First-principles data

Compound  Symmetry  Theory  Shear modulus G [GPa]  Young's modulus [GPa]
Sc3InN4  Pm-3m  r2SCAN meta-GGA  144  351
Lu3C2  C2/m  r2SCAN meta-GGA  64  155
Ga5MgO8  F-43m  r2SCAN meta-GGA  69  183
Cd3BO3N  R3m  r2SCAN meta-GGA  32  87
Cu6IrO8  Immm  r2SCAN meta-GGA  35  95
W2Ag3LiO8  Pnnm  r2SCAN+U  22  60
Ir3Ba2Ge3  P63/mcm  r2SCAN+rVV10  33  87
MoHoO4Cl  C2/m  r2SCAN meta-GGA  23  62
ReW4Si10  Immm  r2SCAN meta-GGA  191  452
VCrTeO6  P42nm  r2SCAN+U  110  283
Rb3TeF  Pm-3m  r2SCAN+rVV10  14  35
Ta2Ba4K3Cs3O12  F222  r2SCAN+rVV10  16  41
Cs2S2  Pbam  r2SCAN+rVV10  8  22
Pr7O8Te2  R-3m  r2SCAN+D4  43  115
Al6Ba4O12Te  I-43m  r2SCAN+rVV10  42  109
IrRu7O16  Immm  r2SCAN meta-GGA  108  286
GaPdLa2  Amm2  r2SCAN meta-GGA  7  21
SiI2  P63/m  r2SCAN+rVV10  3  8
InMg2CuTe4  I-4  r2SCAN+rVV10  16  44
Mo9O23F8  P1  r2SCAN+U+rVV10  17  43
NiZrSb  Pnma  r2SCAN meta-GGA  59  156
Ti3CaO5  P21/m  r2SCAN+U  83  213
Pd3Ni13B  R-3m  r2SCAN meta-GGA  70  188
V2OF8  Cc  r2SCAN+U+rVV10  16  39